Q: What does DFT-r2SCAN give for Ag2CdGeSe2Te2 [C2] (+1% uniaxial strain along [010], other dimensions held)?
A: The computed bandgap energy is 0.22 eV.

Task: estimate the DFT-HSE06 result for TiNbMo6 [Amm2, no. 38].
Answer: computed bandgap energy 0.00 eV